Calculated properties

transfer of the cyclo-C(CHCH3)CHCHCHCH ligand from the Rh adatom of Rh(cyclo-C(CHCH3)CHCHCHCH)* to the Rh(100) surface by r2SCAN+rVV10//rev-vdW-DF2 (remark: this method puts whole depositions too far uphill; an adsorbate's ring lies on the surface, and has nearly left its metal) => reaction energy for separately adsorbed reactants and products -0.14 eV
surface step Al(N(CH3)2)3* + CuI* → Al(N(CH3)2)3I* + Cu* at θ-CuAl2 (101), Al/Cu termination by r2SCAN+rVV10//rev-vdW-DF2 (remark: this method puts whole depositions too far uphill) => reaction energy for separately adsorbed reactants and products 0.38 eV
Si0.5Ge0.5(100)-(2×1), with one H on each dimer atom, etch step (*Si)Ge(OH)3 + H2O(g) + H2O(g) → *SiH + Ge(OH)4(g) + H2O(g) (H2O breaking the last Ge-Si back bond, with a second H2O as the proton's relay; once the site has reacted with 2 H2O), at the Ge that starts bonded to O at 1.78, O at 1.79, O at 1.80 and Si at 2.40 Å, whose 2.40 Å bond breaks, 1.22 nm² cell by r2SCAN+rVV10 (remark: not checked against measurements; may include the relief of strain in an etched pit; one random arrangement of the alloy) => ΔE_rxn with reactants and products at infinite separation 0.06 eV, final-state energy relative to the separated reactants (products still adsorbed) -0.95 eV, total desorption energy of the two gaseous products 1.01 eV
amorphous Na2Si2O5, reaction Na-O + NH3 → Na-NH2 + H-O of one molecule with one Na-O bond, lowest found in a search over such bonds by r2SCAN+rVV10 (remark: this method missed its lab check on reaction energies; a learned potential made the glass; the search is unsure in glasses with a metal; includes a lasting rearrangement of the glass) => energy change on reaction, starting from the free gas and the gas-free glass (negative when favoured) 0.14 eV
a-SiO2, surface OH number density = 4.1 per nm², etch step (*O)3SiF + HF(g) + NH3(g) → (*O)2SiF2 + *OH + NH3(g) (HF breaking the Si-O back bond, with NH3 as the proton's relay), initial first coordination shell of one Si: F at 1.59 Å and O at 1.60, 1.63, 1.63 Å, in-plane cell area 1.45 nm² by r2SCAN+rVV10 (remark: not checked against measurements; one patch of a glass that a learned potential made; one site of one small amorphous model; the reference surface relaxed to a lower form; the surface is metastable, as it has a lower form) => ΔE (separated reactants → separated products) -1.08 eV, reaction energy ΔE = E(separated products) − E(separated reactants), best site found -1.66 eV, E(adsorbed products) − E(separated reactants) -1.84 eV
reaction Al(Me-amd)I* → AlI* + Me-amd* on Al-terminated Ni2Al3(10-11), Me-amd: N,N'-dimethylacetamidinate by RPBE//rev-vdW-DF2 (remark: this method puts whole depositions too far uphill) => reaction energy for separately adsorbed reactants and products -0.58 eV
reaction CNH* → NH* + C* on Al/Cu-terminated η2-CuAl(001) (axes b < c < a) by optB88-vdW//rev-vdW-DF2 (remark: not checked against measurements) => reaction energy for separately adsorbed reactants and products -0.36 eV
reaction CCHCHCHCHC* + O* → CCHCHCHCC* + OH* on the Ir(100) surface by rev-vdW-DF2 (remark: not checked against measurements) => reaction energy for separately adsorbed reactants and products -0.36 eV
fragmentation of adsorbed SiCl2OH into SiCl2 and OH adspecies on Si-terminated Mo5Si3(110) by r2SCAN+rVV10//rev-vdW-DF2 (remark: not checked against measurements) => reaction energy for separately adsorbed reactants and products 0.08 eV
hydrogen-terminated silicon (111) with one Si-H bond per top-layer atom, etch step (*Si)GeH2Cl + H(g) → *Si• + GeH3Cl(g) (H• breaking the last Ge-Si back bond, from the Ge side), simulation cell of 1.15 nm² by HSE06-D3(BJ)//r2SCAN+rVV10 with a CCSD(T) cluster correction (remark: not checked against measurements) => ΔE_rxn with reactants and products at infinite separation -0.68 eV, final-state energy relative to the separated reactants (products still adsorbed) -0.96 eV, E_des of the gaseous product 0.28 eV
clean bixbyite In2O3(111), ligand transfer O* + NbCl5 → O-NbCl4* + Cl*, which hands Cl to a top In atom (originally bonded to 5 O), surface area of 1.78 nm² per cell by rev-vdW-DF2//r2SCAN+rVV10 (remark: not checked against measurements; a halogen has also taken the site of a surface O) => ΔE_rxn (separated reactants → product, most favourable site found) -2.94 eV
amorphous sp²-BN, reaction B-N + HBr → B-Br + H-N of one molecule with one B-N bond, one representative bond, d(B–N) = 1.44 Å, forming ∠B–N–B = 110° and 119°, attacked B bound to 3 N, leaving N to 3 B by PBE0-D3(BJ) on r2SCAN+rVV10 geometries (remark: the same calculation in r2SCAN+rVV10 missed its lab check on reaction energies; the glass is a bond-switching model) => energy change on reaction, starting from the free gas and the gas-free glass (negative when favoured) 1.47 eV
elementary step Co(CH3C(O)CC(CH3)O)(ads) → Co(ads) + CH3C(O)CC(CH3)O(ads) on the mixed Co/Si-terminated CoSi2(110) surface by r2SCAN+rVV10//rev-vdW-DF2 (remark: this method puts whole depositions too far uphill; the surface itself rearranges) => reaction energy for separately adsorbed reactants and products -0.53 eV
the reaction CHCHC* → CHC* + CH* on Mo/Si-terminated tetragonal MoSi2(110) by optB88-vdW//rev-vdW-DF2 (remark: not checked against measurements) => reaction energy for separately adsorbed reactants and products 0.31 eV
dissociation of adsorbed Al(N(CH3)2)Cl into adsorbed Al(N(CH3)2) and adsorbed Cl on the Al-terminated NiAl(100) surface by rev-vdW-DF2 (remark: this method puts whole depositions too far uphill) => reaction energy for separately adsorbed reactants and products -0.03 eV
reaction HCl* → Cl* + H* on Si-terminated IrSi(011) (axes b < a < c) precovered with 8.9 Cl per nm², in-plane cell area 1.57 nm² by r2SCAN+rVV10//rev-vdW-DF2 (remark: not checked against measurements) => reaction energy for separately adsorbed reactants and products -1.00 eV